Formula, Symmetry, System, Functional, Theoretical minimum direct band gap [eV]
(010)-oriented orthorhombic Sc4AlN5 surface, "Immm, #71", 8.9 Å thin film, vdW-DF-cx, 0.346